Computed values

crystal  symmetry  functional  average volume per atom [Å3/atom]
Ir2Ni  Cmcm  r2SCAN  13.1
Mg2CdZnTe4  Cm  MACE-MPA-0 (machine-learned potential)  34.0